First-principles data

Within PBEsol, La4CuAlO8 (space group C2/m) (+2.4% biaxial strain in the (010) plane, other dimensions held) is found to have an average distance from each atom to its closest neighbor of 2.112 Å, a shortest Al–neighbor distance in the first coordination shell of 1.849 Å and a maximum first-shell bond length around aluminum of 1.849 Å.
CaMnPb2 (space group I-4m2) (+2% biaxial strain in the (001) plane, other dimensions held) was studied in PBE, where its magnetic moment equals 0.00 μ_B/atom.
ZnTiCTe (space group R3m) was studied in PBE, where its softest optical mode frequency at q = 0 (negative if unstable) equals 69.41 cm^-1.
Within r²SCAN, ordered NiSi0.25Ge0.75 (space group Pm) is found to have a shortest Ge–neighbor distance in the first coordination shell of 2.319 Å and a maximum first-shell bond length around germanium of 2.802 Å.
Within MACE-MPA-0 (machine-learned potential), ordered W0.5Mo0.5O3 (space group Cmm2) (uniaxial strain ∥ [100]: +2%) is found to have a total energy per atom referenced to zero strain of 1.832 meV per atom and a longitudinal stress in uniaxial tension (+) or compression (−) of 2.022 GPa.
GeScSbSe2Te2 (space group I-4m2) (uniaxial strain ∥ [001]: -2.4%) was studied in PBE, where its total energy per atom referenced to zero strain equals 6.138 meV per atom and its longitudinal stress in uniaxial tension (+) or compression (−) equals -2.955 GPa.
Within PET-OMat-S (machine-learned potential), SrMnPb2 (space group P4/nmm) is found to have an incompressibility of 29 GPa.
Within LDA, CrPtS4 (space group P2/m) is found to have a magnetic moment of 0.40 μ_B/atom.
MnFe5 (space group P2/m) (+1% biaxial strain in the (010) plane) was studied in PBEsol (remark: doubtful), where its total energy per atom referenced to zero strain equals 2.740 meV per atom.
Hf2TiNbN4 (space group Imma) (ordered Imma structure with 46% unlike-atom pairs) was studied in r²SCAN, where its density ρ equals 10.57 g/cc, its average distance from each atom to its closest neighbor equals 2.203 Å, its lattice parameter a equals 6.251 Å, its b-axis length equals 6.280 Å and its c equals 8.864 Å.
Within revPBE, VTa2NbO8 (space group Cmmm) is found to have a N(E) within ~0.4 eV of E_F of 0.457 states/eV per atom, a spin polarization near E_F of 30.28 % and a maximum spin magnetic moment on a single atom of 1.708 μB.
Within PBEsol, NaCaP (space group P-62m) is found to have a softest optical mode frequency at q = 0 (negative if unstable) of 130.7 cm^-1.